| Compound | Case | Method | DOS within ~0.4 eV of EF [states/eV per atom] |
|---|---|---|---|
| α-tungsten diphosphide | tantalum on the tungsten site (Ta_{W}), 1 of 12 replaced | r2SCAN meta-GGA | 0.319 |